Cs2CoF6 [Fm-3m], (111) surface, ending in Cs over 3 F, from the bulk band edges; HSE; valence band maximum below the vacuum level 8.68 eV